DFT results

NbAlPb2O6 (space group I4/m)
functional: optPBE-vdW
remark: doubtful
mh* (harmonic average over directions): 0.470 m₀

ZnHgMg2Se4 (space group Pmm2)
functional: LDA
remark: doubtful
mh* (harmonic average over directions): 0.300 m₀

PbGeO4 (space group P21/c)
functional: r2SCAN
remark: doubtful: the gap is so narrow that the bands may be inverted
mh* (harmonic average over directions): 1.928 m₀

In6P2As3Sb (space group P-4m2)
functional: AK13
mh* (harmonic average over directions): 0.165 m₀